We ran RPBE ΔSCF on r²SCAN+rVV10 geometries on a surface W atom (bonded to 10 W, and to Si and I of the adsorbate; 0.1 Å above the adsorbate-free surface's top heavy atom; one of 2 alike) beside intact adsorbed SiH2I2 on bare W(110) (coverage 0.88 per nm²) (remark: its lab check passed, but had no case like this; at best metastable, as a reacted form is lower) and found that its W 4f7/2 BE (vs. E_F, one-point calibration to experiment) is 31.25 eV and its W 4f7/2 binding energy shift relative to the substrate peak is -0.14 eV.